1. FeKSSe in Cc, +3.6% equibiaxial strain in (001): GGA-PBEsol (remark: not the ground state) atomic volume 25.4 Å3/atom
2. MoTi2SnS8 in P3m1: optB88-vdW enthalpy of formation -1.06 eV per atom
3. AlGaPN in Pmm2: LDA incompressibility 123 GPa
4. zinc-blende Si0.5Ge0.5, +0.8% equibiaxial strain in (001): optB88-vdW energy relative to the unstrained structure 1.236 meV per atom, avg. in-plane stress (+ = tension) 1.103 GPa
5. ordered Cd0.5Zn0.5Mn2O4 in F222, +1.5% equibiaxial strain in (001): GGA-PBEsol unit-cell edge length a 8.135 Å, lattice parameter b 8.291 Å, unit-cell edge length c 9.374 Å, crystal density 5.522 g/cm³, mean distance to the closest neighbouring atom 1.932 Å, shortest O–neighbor distance in the first coordination shell 1.903 Å
6. MoW2O9 in P-3m1, +3% biaxial (0001) strain at constant perpendicular cell length: GGA-PBE (remark: doubtful) energy relative to the unstrained structure 35.17 meV per atom
7. ordered Sn0.25Si0.25Ge0.5 in Cm, -2% equibiaxial strain in (100): GGA-PBEsol unit-cell edge length a 13.74 Å, lattice parameter b 4.037 Å, unit-cell edge length c 11.45 Å, crystal density 5.033 g/cm³, mean distance to the closest neighbouring atom 2.464 Å, shortest Sn–neighbor distance in the first coordination shell 2.560 Å
8. CaMnBi2 in I-4m2, +3% uniaxial strain along [100]: GGA-PBEsol (remark: doubtful) DOS within ~0.2 eV of E_F 0.271 states/eV per atom
9. Al7Sn in P4/mmm: r²SCAN atomic volume 17.4 Å3/atom
10. TaScS2Te2 in P3m1: MS2 (remark: doubtful: it includes the strain energy of another functional's geometry) enthalpy of formation -0.96 eV per atom
11. arsenolamprite (As): PBEsol+D3(BJ) DOS within ~0.2 eV of E_F 0.091 states/eV per atom
12. CaAsTe3 in R-3: PBE+D3(BJ) atomic volume 32.6 Å3/atom
13. Al2PAs in R3m: LDA theoretical band gap E_g 1.24 eV
14. Cr2TiNa2O7 in Fmmm: PBE+U net spin moment 0.33 Bohr magnetons per atom
15. ordered Sn0.5Si0.25Ge0.25O2 in Immm, -0.75% equibiaxial strain in (001): PET-MAD-S 1.6 (machine-learned potential) atomic volume 10.1 Å3/atom
16. ordered In0.6Ga0.4P in I-4m2: HSE03 theoretical band gap E_g 1.38 eV
17. Cd2Sn2S3Te in Pmmm, on the lattice of Pb2Sn2S3Te: GGA-PBE mean distance to the closest neighbouring atom 2.984 Å, mean Cd-site bond distance (CN = 6) 3.045 Å
18. HfTi4CN4 in R3m, uniaxially strained by +2% along [11-20]: PET-MAD-S 1.6 (machine-learned potential) energy relative to the unstrained structure 4.538 meV per atom, longitudinal stress in uniaxial tension (+) or compression (−) 7.190 GPa
19. AlNi2Ti2P in R3m: GW (G₀W₀@PBE) (remark: doubtful: the step to a band edge, which was taken from another method's bands, may not hold here) theoretical band gap E_g 0.67 eV
20. alpha-PbCsI3 in Pm-3m: r²SCAN theoretical band gap E_g 1.68 eV
21. damiaoite (In2Pt), +2% biaxial (001) strain at constant perpendicular cell length: GGA-PBEsol DOS within ~0.2 eV of E_F 0.398 states/eV per atom, mean carrier speed at the Fermi energy 10.94 10⁵ m/s, avg. in-plane stress (+ = tension) 4.204 GPa
22. GaAlP2 in Pmc21: GGA-PBE longest Ga bond length in the first coordination shell 2.394 Å
23. Pd3Mg in Pm-3m, lattice fixed to that of MgPb3: GGA-PBEsol (remark: doubtful) DOS within ~0.2 eV of E_F 1.270 states/eV per atom, mean carrier speed at the Fermi energy 2.709 10⁵ m/s
24. NbFeBa2O6 in P4/mmm, uniaxially strained by +1.2% along [001]: r²SCAN (remark: not the ground state) atomic volume 13.5 Å3/atom
25. GaB7P8 in Pmm2: GFN1-xTB (tight binding) atomic volume 17.6 Å3/atom
26. Sb2Se2Te, 2D sheet: HSE06@PBE theoretical band gap E_g 1.10 eV
27. lonsdaleite (C), external pressure of 6 GPa: LDA harmonic mean of the directional hole effective masses 0.461 mₑ [experiment: C (diamond, Fd-3m): hole mass = 1.1 m_e (single crystal, effective mass from Hall data, natural p-type, Hall measurements)]
28. hcp Li in P63/mmc, -1% uniaxial strain along [11-20]: AM05 theoretical band gap E_g 0.00 eV [experiment: unstrained Li (phase not stated): band gap = 0 eV (a metal, no gap)]
29. Mo3Ta2ZrC6 in P2/m: PET-MAD-S 1.6 (machine-learned potential) incompressibility 268 GPa
30. In2Sc5N7 in Immm, uniaxially strained by -0.8% along [100]: GGA-PBEsol energy relative to the unstrained structure 0.906 meV per atom, longitudinal stress in uniaxial tension (+) or compression (−) -2.957 GPa
31. Fe6GeSi in P4/mmm: PET-OMat-S (machine-learned potential) incompressibility 164 GPa
32. InNi2Ag3 in P-6m2, +2% equibiaxial strain in (0001): GGA-PBEsol (remark: doubtful) energy relative to the unstrained structure 6.722 meV per atom